First-principles data

Formula, Case, Functional, Remark, ⁶⁷Zn quadrupolar coupling constant C_Q [MHz], Asymmetry parameter η of the electric field gradient tensor
InGaZnO₄ in the amorphous phase, "Zn atom (bonded to 4 O; 4.00 Å from the defect) at an O vacancy (charge +2; the missing O was bonded to 1 In, 1 Ga and 2 Zn; nearest metals Zn at 1.9 Å, Ga at 2.1 Å, Zn at 2.5 Å, In at 3.0 Å and Ga at 3.1 Å)", r2SCAN, such values missed their lab check; a learned potential made the glass, 13.3, 0.88